Simulation summary

Co4Pt3 [I4/mmm, tetragonal]; DFT (PBEsol) (remark: without LO-TO splitting); highest-frequency Γ mode without LO–TO splitting 274 cm-1